Within r2SCAN+rVV10, 4-atom Zn cluster on H-passivated Si(111) with one H per surface Si atom (lowest form found, unreacted with the surface) (remark: this method missed its lab check) is found to have an energy gain per atom on clustering of isolated adatoms (positive if clustering is favorable) of 0.34 eV, a binding energy of one atom to the rest of the adsorbed cluster, relative to an isolated adatom (positive if bound) of 0.67 eV, an E/atom above the bulk metal of 1.25 eV, an energy released per atom on forming the adsorbed cluster from free gas-phase atoms (positive if exothermic) of 0.44 eV and a dissociation energy into adsorbed 2-atom and 2-atom clusters of 1.04 eV.
a 5-atom Rh cluster on TiN(111), with a full layer of O in the places of the next N, and H on one O in three (lowest form found, unreacted with the surface) was studied in r2SCAN+rVV10 (remark: this method missed its lab check; a larger cell may hold a lower, longer shape; rests on an intact structure that is metastable against reacting with the surface; an idealized termination), where its energy gain per atom on clustering of isolated adatoms (positive if clustering is favorable) equals 1.41 eV, its binding energy of one atom to the rest of the adsorbed cluster, relative to an isolated adatom (positive if bound) equals 2.07 eV, its E/atom above the bulk metal equals 2.62 eV, its energy released per atom on forming the adsorbed cluster from free gas-phase atoms (positive if exothermic) equals 3.17 eV and its dissociation energy into adsorbed 3-atom and 2-atom clusters equals 3.47 eV.